Simulation summary

[transition-state theory on rev-vdW-DF2//r2SCAN+rVV10] a-SiO2 (4.1 OH/nm²), reaction Ru(chd)(CO)3 → Ru(chd)(CO)2* + CO (Ru(chd)(CO)3 = tricarbonyl(1,3-cyclohexadiene)ruthenium) at a full inhibitor layer of (dimethylamino)trimethylsilane (bound by SiMe3(NMe2) + H* → SiC3H9* + C2H7N; 2.8 per nm²), surface cell area 1.45 nm², p = 10 Pa (remark: not checked against measurements; a product has no bond to the surface, and might desorb; from a constrained structure, not a true saddle; one patch of a glass that a learned potential made; the slab has a lower form; with estimated vibrations): log10 of the net turnover frequency in s⁻¹ at 150 °C, neglecting competing reactions = -22.4, log10 of the net turnover frequency in s⁻¹ at 250 °C, neglecting competing reactions = -18.2, log10 of the net turnover frequency in s⁻¹ at 350 °C, neglecting competing reactions = -15.3
[transition-state theory on r2SCAN+rVV10] amorphous Si3N4 surface with 4.3 NH2 nm⁻² and 4.3 NH nm⁻², reaction N-H* + MoOF4 → N-MoOF3* + HF, surface cell area 1.16 nm², p = 10 Pa (remark: this method missed its lab check on sticking probabilities; an electron probably moves on adsorption; its edge-sharing tetrahedra may be unusually reactive; one patch of a glass that a learned potential made; the slab has a lower form; with estimated vibrations): log10 of the net turnover frequency in s⁻¹ at 150 °C, neglecting competing reactions = 3.3, log10 of the net turnover frequency in s⁻¹ at 250 °C, neglecting competing reactions = 4.2, log10 of the net turnover frequency in s⁻¹ at 350 °C, neglecting competing reactions = 4.2, log10 of the net turnover frequency in s⁻¹ at 450 °C, neglecting competing reactions = 4.1